DFT results

MgCdZnSe3 in P3m1 was studied in LDA, where its orientationally averaged effective hole mass (harmonic average) equals 0.264 mₑ. Within PBE+D3(BJ), Rb5PCl2 in P4/mmm is found to have an orientationally averaged effective hole mass (harmonic average) of 1.969 mₑ. the manganese zirconium oxide MnZrO₃ in R3c, No. 161 ((0001) plane strained biaxially by -1%) was studied in GGA-PBE (remark: doubtful), where its orientationally averaged effective hole mass (harmonic average) equals 6.553 mₑ. Within GGA-PBE, Sn₂HfGeN₄ in Cm, No. 8 is found to have an orientationally averaged effective hole mass (harmonic average) of 0.589 mₑ. Within SCAN, dirubidium telluride in P6₃/mmc, No. 194 (at 4.5 GPa) is found to have an orientationally averaged effective hole mass (harmonic average) of 0.416 mₑ. PbGe3Se4 in Pm (+3% biaxial strain in the (001) plane, other dimensions held) was studied in rev-vdW-DF2, where its orientationally averaged effective hole mass (harmonic average) equals 0.873 mₑ, its E(ε) − E(0) equals 10.92 meV atom⁻¹ and its direction-averaged in-plane stress σip (positive for tension) equals 2.252 GPa. Within rev-vdW-DF2, paraelectric antimony sulphoiodide in Pnma, No. 62 (uniaxially strained by +1.2% along [010]) (remark: doubtful) is found to have an orientationally averaged effective hole mass (harmonic average) of 0.550 mₑ. ordered SnS₁.₂₅Se₀.₇₅ in R3m, No. 160 (uniaxially strained by -0.75% along [11̄00]) was studied in r²SCAN, where its orientationally averaged effective hole mass (harmonic average) equals 0.709 mₑ, its E(ε) − E(0) equals 0.349 meV atom⁻¹ and its uniaxial tensile stress (negative in compression) equals -0.552 GPa. Mg₆SSe₄Te in P3m1, No. 156 was studied in LDA, where its orientationally averaged effective hole mass (harmonic average) equals 0.492 mₑ. Within rSCAN, a sheet of copper difluoride (ε_biax = -1.2% in plane) is found to have an orientationally averaged effective hole mass (harmonic average) of 3.000 mₑ, a largest on-site spin moment of 0.766 μB, an E(ε) − E(0) of 4.758 meV atom⁻¹ and an avg. in-plane σ2D (tension > 0) of -0.799 N/m. Within r²SCAN, α-trilithium nitride is found to have an orientationally averaged effective hole mass (harmonic average) of 1.399 mₑ. Within GGA-PBEsol, matlockite (PbFCl) (at 2 GPa) (remark: doubtful) is found to have an orientationally averaged effective hole mass (harmonic average) of 0.862 mₑ. A sheet of niobium tungsten rhenium sulfide NbWReS₆ was studied in r²SCAN (remark: doubtful), where its orientationally averaged effective hole mass (harmonic average) equals 6.471 mₑ. Within LDA, Zn2SnTe3 in P3m1 (remark: doubtful: the gap is so narrow that the bands may be inverted) is found to have an orientationally averaged effective hole mass (harmonic average) of 0.319 mₑ. Within r²SCAN, the potassium scandium tin oxide KScSn₂O₆ in Amm2, No. 38 (lattice fixed to that of KScTi₂O₆) is found to have an orientationally averaged effective hole mass (harmonic average) of 1.569 mₑ. Within LDA, ordered Hf₀.₅Ti₀.₅Cl₄ in P2, No. 3 (remark: doubtful) is found to have an orientationally averaged effective hole mass (harmonic average) of 1.881 mₑ.